According to DFT-r2SCAN, intermetallic NaGa4 (No. 139) has a phonon-limited resistivity at 300 K of 14.1 μΩ cm. At the DFT-PBEsol level, KRuP (potassium ruthenium phosphide) (No. 129) shows a phonon-limited resistivity at 300 K of 25.7 μΩ cm.